Simulation summary

When Ca2Mg3Zn4 (C2/m) is calculated with DFT (r2SCAN), the ρλ product along the least favorable axis is 16.3 ×10⁻¹⁶ Ω m².